CuTe₂Y (space group C2/m) by hybrid DFT (HSE06) -> effective mass of electrons 0.51 mₑ
Ag₂MnSb₂Te₆ (space group C2/m) by DFT-PBEsol -> DOS within ~0.4 eV of EF 0.380 states/eV per atom, DOS spin polarization near EF 31.79 %, modulus of rigidity (Hill average) 19.12 GPa, Hill Young's modulus EH 50.42 GPa, highest spin moment of any atom 3.546 μB, Poisson's ratio (Voigt–Reuss–Hill average) 0.318
Lu₂Pd₃Pt₃ (space group Pmmm) by DFT-PBEsol -> V/N 16 A^3/atom
manganese carbodiimide (space group P6₃/mmc) by PET-OMat-S (machine-learned potential) (remark: not the ground state) -> lowest zone-center optical phonon frequency (negative if imaginary) 74.22 cm-1
TaRh (space group P4/nmm) by BLYP -> computed band gap 0.0 eV; vs measured: TaRh (phase not stated): band gap = 0 eV (a metal, no gap)
Al₆Cu (space group I4/mmm), -2.25% isotropic strain within the (001) plane by SevenNet-0 (machine-learned potential) -> E(ε) − E(0) 5.893 meV/atom, average of the two in-plane principal stresses (tension taken as positive) -2.815 GPa
F₂NiPt (space group R-3m), +2.4% isotropic strain within the (0001) plane by r2SCAN+rVV10 -> DOS within ~0.2 eV of EF 0.634 states/eV per atom, mean magnitude of the group velocity on the Fermi surface 3.006 10⁵ m/s, DOS spin polarization near EF 2.39 %, highest spin moment of any atom 1.708 μB, E(ε) − E(0) 10.69 meV/atom, average of the two in-plane principal stresses (tension taken as positive) 5.111 GPa
HfTiO4 (space group Cmmm), on the lattice of HfGeO4 by MS2 -> computed band gap 2.7 eV; vs measured: HfTiO4 (orthorhombic, Pbcn): optical gap = 3.42 eV (film, as deposited, indirect allowed transition, XPS Hf:Ti 0.48:0.52, optical absorption)